Calculated properties

compound & system & method & remark & stable charge state across the Si0.5Ge0.5 band gap [e] \\
\hline
an O vacancy near the interface of SiO2 on Si0.5Ge0.5(001) strained to Si & 5.6 Å into the amorphous SiO2 from interface 1, at a site bonded to 2 Si & HISS & one site in one model; shallow levels aren't counted & 0.00 \\